Within a calculation of effective masses (r²SCAN on HSE06's structure, without spin-orbit coupling), Ba₅Ta₄O₁₅ (P-3m1) is found to have a magnitude of the exchange splitting of the valence band edge of 0.00 eV.
Within a calculation of effective masses (r²SCAN on HSE06+D3's structure, without spin-orbit coupling), B3 BeTe is found to have a magnitude of the exchange splitting of the valence band edge of 0.00 eV.
Within a calculation of effective masses (r²SCAN on HSE06's structure, without spin-orbit coupling), half-Heusler ZrNiSn (F-43m) is found to have a magnitude of the exchange splitting of the valence band edge of 0.00 eV.
Within a calculation of effective masses (r²SCAN on HSE06+D3's structure, without spin-orbit coupling), GaSbSe₃ (Pnma) is found to have a magnitude of the exchange splitting of the valence band edge of 0.00 eV.